When the aqueous cleavage of the B-O bond of B(OH)2-OSi(OH)3 (a cluster model of borosilicate glass) by HF (3 further explicit waters, etchant at 1 mol/L, associative path) is calculated with LC-ωPBE-D3(BJ)/SMD//B3LYP-D4 (remark: this method missed its lab check), the Gibbs free energy of association of the separated reactants into the reactant complex at 25 °C is 17.6 kJ mol⁻¹, the activation free energy ΔG‡ from the isolated reactants to TS1 at 25 °C (H transfer with formation of the B-F bond) is 52.5 kJ mol⁻¹, the G(first intermediate, adduct) − G(separated reactants) at 25 °C is 20.7 kJ mol⁻¹, the ΔG of the second intermediate vs. separated reactants (adduct, 25 °C) is 32.2 kJ mol⁻¹, the ΔG(TS3, B–O cleavage) vs. separated reactants at 25 °C is 47.0 kJ mol⁻¹ and the ΔG(separated reactants → product complex) at 25 °C is 18.8 kJ mol⁻¹.
When the reaction of NH$_3$ with Ge(SiH$_3$)(OH)$_2$–SiH$_3$ (model compound for SiGe) that cleaves the Ge–Si linkage in aqueous solution (direct mechanism with no adduct intermediate, 3 additional explicit waters, etchant concentration 1 mol/L) is calculated with PBE0-D3(BJ)/SMD//B3LYP-D4 (remark: this method missed its lab check), the Gibbs free energy of association of the separated reactants into the reactant complex at 25 °C is 15.0 kJ mol⁻¹, the G(intermediate) − G(separated reactants) at 25 °C (bond broken, new group on the center) is 132.5 kJ mol⁻¹, the Gibbs energy ΔG of transition state 2 (transfer of hydrogen) relative to the infinitely separated reactants at 25 °C is 131.3 kJ mol⁻¹ and the ΔG(separated reactants → product complex) at 25 °C is 28.9 kJ mol⁻¹.
When the aqueous cleavage of the Si-N bond of SiF3-NHSiH3 (a cluster model of silicon nitride) by water (helped by NH4⁺) (3 further explicit waters, etchant at 1 mol/L, associative path) is calculated with PBE0-D3(BJ)/SMD//B3LYP-D4 (remark: this method missed its lab check), the Gibbs free energy of association of the separated reactants into the reactant complex at 25 °C is 23.6 kJ mol⁻¹, the relative Gibbs energy of TS1 (Si-O formation, 25 °C, separated reactants taken as zero) is 34.4 kJ mol⁻¹, the G(first intermediate, adduct) − G(separated reactants) at 25 °C is 16.2 kJ mol⁻¹, the ΔG of the second intermediate vs. separated reactants (adduct, 25 °C) is 23.9 kJ mol⁻¹, the G$_{rel}$ of the 3rd intermediate (adduct, T = 25 °C, zero at isolated reactants) is -9.9 kJ mol⁻¹ and the ΔG(separated reactants → product complex) at 25 °C is -40.1 kJ mol⁻¹.
We ran DLPNO-CCSD(T)/CBS//B3LYP-D4 plus ωB97M-V/SMD solvation on the aqueous cleavage of the Si-H bond of SiH(SiH3)2-H (a cluster model of silicon) by acid hydrolysis with H3O⁺ (direct mechanism with no adduct intermediate, 3 additional explicit waters, etchant concentration 1 mol/L) (remark: this method missed its lab check; probably too high, as the hydronium must stay beside the bond) and found that its Gibbs free energy of association of the separated reactants into the reactant complex at 25 °C is 36.1 kJ mol⁻¹, its activation free energy ΔG‡ for Si–H scission with Si–O bond formation and 2 H transfers at 25 °C (referenced to infinitely separated reactants) is 150.4 kJ mol⁻¹ and its ΔG(separated reactants → product complex) at 25 °C is 4.1 kJ mol⁻¹.